Computed values

We ran DFT-HSE06 on LaOsH$_6$ [R$\bar{3}$m] (remark: doubtful: the result may have an error that comes from the set-up or the analysis) and found that its largest spin moment on one atom is 0.452 μB.
We ran TPSSh on KCe$_2$FeO$_6$ [R$\bar{3}$] (remark: doubtful: the run may have ended in a false, metastable or unconverged electronic or spin state) and found that its largest spin moment on one atom is 1.028 μB.
When TiWS$_2$Te$_2$ [P$\bar{6}$m2] is calculated with rVV10, the largest spin moment on one atom is 0.177 μB.
When Cs$_2$BaMnBr$_6$ [P$\bar{3}$m1] is calculated with r2SCAN+rVV10, the largest spin moment on one atom is 4.613 μB.
When Rb2MnF4 [I4/mmm] is calculated with DFT-r2SCAN (remark: doubtful: two programs disagree under PBEsol), the largest spin moment on one atom is 4.393 μB.
We ran SCAN0 on MgVI$_4$ [P2/m] and found that its largest spin moment on one atom is 2.700 μB.
When Ba$_2$IrPdO$_6$ [Fm$\bar{3}$m] is calculated with PBEsol+U (remark: not the ground state; doubtful: a missing or small moment may come from starting with too little spin, or none), the largest spin moment on one atom is 0.000 μB.
We ran DFT-PBEsol on ScCo [Pm$\bar{3}$m] and found that its largest spin moment on one atom is 0.000 μB.
When ErVO$_4$ (erbium orthovanadate) [I4$_1$/a] is calculated with DFT-r2SCAN, the largest spin moment on one atom is 2.961 μB.
We ran PBEsol+SOC on CsNdS$_2$ [P6$_3$/mmc] (+1.5% biaxial strain in the (0001) plane) and found that its largest spin moment on one atom is 2.872 μB and its largest orbital moment on one atom, in size is 1.987 μB.
We ran DFT-r2SCAN on GdAsO$_4$ (gadolinium arsenate) [I4$_1$/amd] and found that its largest spin moment on one atom is 6.937 μB.
When Ba$_2$CoGe [Cm] is calculated with DFT-PBEsol (remark: doubtful), the largest spin moment on one atom is 0.383 μB.
We ran sX-LDA on Cs$_2$NiF$_5$ [P4/mmm] (-3.6% uniaxial strain along [001], other dimensions held) and found that its largest spin moment on one atom is 1.221 μB.
We ran DFT-HSE06 on Eu$_2$O$_2$Se [P$\bar{3}$m1] and found that its largest spin moment on one atom is 5.971 μB.
We ran r2SCANh on Fr$_2$MoOI$_5$ [I4mm] (-4.5% uniaxial strain along [110], other dimensions held) (remark: not the ground state) and found that its largest spin moment on one atom is 0.473 μB, its energy relative to the unstrained cell is 4.150 meV/atom and its uniaxial stress, positive in tension is -0.699 GPa.
We ran DFT-HSE06 on Ca2MnTeO6 [Fm-3m] (remark: not the ground state) and found that its largest spin moment on one atom is 4.324 μB.